the reaction AlH(CH3)* → AlH* + CH3* on Al-terminated Al3Ta(110) was studied in r2SCAN+rVV10//rev-vdW-DF2 (remark: the same calculation in rev-vdW-DF2 missed its lab check; the top lies below the separated reactants or products), where its reaction barrier measured from the adsorbed reactant equals 0.90 eV. Cl–H bond scission in HCl* to give Cl* and H* on Si-terminated tetragonal MoSi2(112) in the presence of 9.7 preadsorbed N per nm² (surface cell area 1.24 nm²) was studied in RPBE//rev-vdW-DF2 (remark: the surface itself rearranges; an adsorbed state may be short-lived; only a state on top of the layer, and a chemisorbed one may have been missed; the layer has a lower arrangement that the search missed; the barrier may be too high, as the path starts above the reactants' lowest state; may include a further rebuilding of the surface), where its reaction barrier measured from the adsorbed reactant equals 0.71 eV.